Simulation summary

cubic BAs (space group F-43m), interstitial Pt | r2SCAN meta-GGA | shortest Pt–B bond length, q = +2: 1.97 Å | shortest Pt–B bond length, q = +1: 2.02 Å | shortest Pt–B bond length, q = 0: 2.05 Å